DFT results

Crystal; Symmetry; Case; Theory; Result
rhombohedral Ca3Ni7Ga2; R-3m; -; r2SCAN; "absorption cross section per unit volume of a small sphere in water from 400 to 700 nm 24 μm²/μm³; absorption cross section per unit volume of a small sphere in water from 700 to 1350 nm 4.6 μm²/μm³"
monoclinic ScCu2Zn2Ga2; C2/m; -; r2SCAN; bulk modulus 96 GPa
Fe4Ru8Ga3Ge; R-3m; -; r2SCAN; "number of electrons in occupied 3d states per Fe atom 6.4; Fe 3d-band center vs. EF (occupied states) -3.70 eV; number of electrons in occupied 4d states per Ru atom 7.5; Ru 4d-band center vs. EF (occupied states) -2.59 eV; number of electrons in occupied 4s states per Ga atom 1.1; Ga 4s-band center vs. EF (occupied states) -7.50 eV"
orthorhombic Sr2MnSb2; Pnma; -; r2SCAN+rVV10; E_f -1.02 eV per atom
triclinic As2OS2; P1; -; r2SCAN+rVV10; "24 component of the elastic stiffness tensor in Voigt notation 3.9 GPa; 25 component of the elastic stiffness tensor in Voigt notation -1.2 GPa; 26 component of the elastic stiffness tensor in Voigt notation -1.5 GPa; 34 component of the elastic stiffness tensor in Voigt notation 12.7 GPa; 35 component of the elastic stiffness tensor in Voigt notation -7.8 GPa; 36 component of the elastic stiffness tensor in Voigt notation -2.7 GPa"
rhombohedral CaMg2Au4Al; R-3m; -; r2SCAN; "interband part of Im ε(ω) at a photon energy of 0.5 eV 54; interband part of Im ε(ω) at a photon energy of 0.75 eV 55; interband part of Im ε(ω) at a photon energy of 1 eV 44; interband part of Im ε(ω) at a photon energy of 1.25 eV 37; interband part of Im ε(ω) at a photon energy of 1.5 eV 25; interband part of Im ε(ω) at a photon energy of 2 eV 16"
rhombohedral La2ZnRhO6; R-3; -; r2SCAN; "net magnetization 0.094 T; degree of spin polarisation at the Fermi energy -100 %"
monoclinic Zn2InGa6; C2/m; -; r2SCAN; E_f 0.10 eV per atom
hexagonal La6AlSb2; P-62m; -; r2SCAN+rVV10; "magnitude of CQ(Sb) 34.9 MHz; highest-frequency Sb NQR line 10.5 MHz"
SrAl3Ge; I4mm; -; r2SCAN; "real part of the dielectric function at 633 nm 6.6; imaginary dielectric function ε2(633 nm) 27"
orthorhombic LuPt2Si; Pnma; -; r2SCAN; "reflectance dip wavelength 720 nm; R at the reflectance dip 45 %"
tetragonal HfTi2Rh3; P4/mmm; -; r2SCAN; electronic density of states at the Fermi level N(EF) 0.74 per eV per atom
monoclinic CsAgMgBr4; P21/m; -; r2SCAN + spin-orbit coupling; "spin-splitting energy ΔE (VB) 0.00 meV; linear spin-splitting coefficient for holes 0.00 eV Å; spin splitting ΔCB 0.00 meV; spin-splitting coefficient αCB 0.00 eV Å"
Li2La2Rh4B; I4/mmm; -; r2SCAN; "magnitude of CQ(B) 1.81 MHz; highest-frequency B NQR line 0.903 MHz"
triclinic C22H27CoO6Ti; P1; -; r2SCAN+rVV10; "electric field gradient Vzz at Ti -5.61 ×10²¹ V/m²; Ti quadrupolar asymmetry parameter ηQ 0.17; magnitude of CQ(Ti) 33.5 MHz; highest-frequency Ti NQR line 7.16 MHz; electric field gradient Vzz at Co 0.67 ×10²¹ V/m²; Co quadrupolar asymmetry parameter ηQ 0.18"
Ca2MnGaO5; Pnma; -; r2SCAN+U; bulk modulus 137 GPa
Ti2CuGa2; P4/mbm; -; r2SCAN; "interband part of Im ε(ω) at a photon energy of 0.5 eV 60; interband part of Im ε(ω) at a photon energy of 0.75 eV 29; interband part of Im ε(ω) at a photon energy of 1 eV 32; interband part of Im ε(ω) at a photon energy of 1.25 eV 27; interband part of Im ε(ω) at a photon energy of 1.5 eV 28; interband part of Im ε(ω) at a photon energy of 2 eV 23"
Mg3MnAu12; P4/mmm; -; r2SCAN; "number of electrons in occupied 3d states per Mn atom 5.4; Mn 3d-band center vs. EF (occupied states) -3.82 eV; number of electrons in occupied 5d states per Au atom 9.8; Au 5d-band center vs. EF (occupied states) -4.82 eV"
orthorhombic ZrRhPd; Cmmm; -; r2SCAN; "real part of the dielectric function at 633 nm 11; imaginary dielectric function ε2(633 nm) 26"
cubic Fr2TlGaCl6; Fm-3m; -; r2SCAN+rVV10; highest-frequency Cl NQR line 13.5 MHz
HgSn2Bi2; C2/m; -; r2SCAN+rVV10; "average volume of mercury atoms by Bader partitioning 26.8 Å³; average volume of tin atoms by Bader partitioning 27.0 Å³; average volume of bismuth atoms by Bader partitioning 31.5 Å³"
BaCa2Zn2Ge2; R-3m; -; r2SCAN; bulk modulus 40 GPa
rhombohedral Na3Sc3UTe8; R-3m; -; r2SCAN+rVV10; "electric field gradient Vzz at Na -0.087 ×10²¹ V/m²; Na quadrupolar asymmetry parameter ηQ 0.24; magnitude of CQ(Na) 0.218 MHz; highest-frequency Na NQR line 0.110 MHz; electric field gradient Vzz at Sc -0.52 ×10²¹ V/m²; Sc quadrupolar asymmetry parameter ηQ 0.23"
monoclinic Tl3OsBr2Cl6; C2/m; Os-189 Moessbauer spectrometry; r2SCAN+rVV10; Os Mössbauer isomer shift with respect to the ¹⁸⁹Ir source 0.39 mm/s
triclinic RbAg2U2S6; P-1; -; r2SCAN+rVV10; "convex hull distance ΔE_hull 86 meV/atom; cohesive energy Ec 4.62 eV per atom; mass per unit volume 5.75 g/cm^3; ΔHf (incl. SOC) -1.207 eV per atom"
orthorhombic Gd2FeCo2; Immm; -; r2SCAN; "bulk resistivity times mean free path along the axis where the product is largest 24.1 ×10⁻¹⁶ Ω m²; spin polarization of the current -25 %"
orthorhombic Ca3Au4In4; Immm; -; r2SCAN; "absorption cross section per unit volume of a small sphere in water from 400 to 700 nm 20 μm²/μm³; absorption cross section per unit volume of a small sphere in water from 700 to 1350 nm 5.6 μm²/μm³"
cubic HfVCr4; F-43m; -; r2SCAN; "absorption cross section per unit volume of a small sphere in water from 400 to 700 nm 7.7 μm²/μm³; absorption cross section per unit volume of a small sphere in water from 700 to 1350 nm 2.1 μm²/μm³"
Tl2MoO4; C2; -; r2SCAN; E_f -1.68 eV per atom
SbICl4; P1; -; r2SCAN+rVV10; "electron m* (∥ a) 0.11 m_e; me* at 21° from [111] 15 m_e; me* at 5° from [01−1] 48 m_e"
tetragonal Cs2CuHgF6; I4/mmm; -; r2SCAN; "valence band effective density of states Nv at 300 K 1.4e+20 per cm³; spacing between the uppermost valence band and the next one of like spin 0.58 eV; magnitude of the VBM offset between spin channels 0.12 eV"
tetragonal MgAgSb; I-4c2; -; r2SCAN; "average net Bader charge per Mg atom 1.59 e; average net Bader charge per Ag atom -0.48 e; average net Bader charge per Sb atom -1.11 e"